NiCdF₄ [Cmmm] by LDA+U → net spin moment 0.33 Bohr magnetons per atom
half-Heusler MnNiSb [F4̄3m] by DFT (PBEsol) → net spin moment 1.33 Bohr magnetons per atom; vs measured: saturation moment per atom = 1.28 μB (C1b)
Al₄CuGdGe₂ [C2/m] by r2SCAN meta-GGA → net spin moment 0.88 Bohr magnetons per atom
Cu₆PtNiCo₂ [Pm] by DFT-LDA → net spin moment 0.30 Bohr magnetons per atom
Ta2WMn [Fm-3m], (110) surface, 11.1 Å film by HSE06 hybrid DFT → net spin moment 0.40 Bohr magnetons per atom
Sn₂MoO₆ [P4₂/mnm], (001) surface plane, 4.9 Å slab by DFT (PBEsol) → net spin moment 0.00 Bohr magnetons per atom
platinum, (111)-oriented film, thickness of about 9 Å, with substitution of the outermost Pt by Ni by DFT-LDA → net spin moment 0.55 Bohr magnetons per atom
CoSnF6 [R-3] by DFT (PBEsol) → net spin moment 0.38 Bohr magnetons per atom
Fe3W [Pm-3m] by DFT (PBEsol) → net spin moment 0.43 Bohr magnetons per atom
AlCo₃Hf₂ [P6₃/mmc], (101̄0) surface plane, 8.7 Å slab by r2SCAN meta-GGA (remark: doubtful: the cells may be in different spin or electronic states, so their differences needn't come from the stated change) → net spin moment 0.24 Bohr magnetons per atom
chromium [Im3̄m], (311) surface plane, 4.7 Å slab by MS1 (remark: doubtful) → net spin moment 0.39 Bohr magnetons per atom
Zn₂Fe [I4₁/amd], (001) surface plane, 16.3 Å slab by HSE06 hybrid DFT → net spin moment 0.91 Bohr magnetons per atom
manganese dioxide, (001)-oriented film, thickness of about 10 Å, with substitution of the outermost O by S by DFT (PBEsol) → net spin moment 1.00 Bohr magnetons per atom
CoNi [Pnma], (001) surface, 9.9 Å film by HSE06 hybrid DFT → net spin moment 1.40 Bohr magnetons per atom
CoCr2Te4, (001) film, about 12 Å thick (on the ordered crystal's own axes), with Se for the outermost Te by DFT (PBEsol) → net spin moment 1.00 Bohr magnetons per atom
Li3SmBi2 [P-3m1], (10-10) surface, 8.1 Å film by DFT (PBEsol) → net spin moment 0.91 Bohr magnetons per atom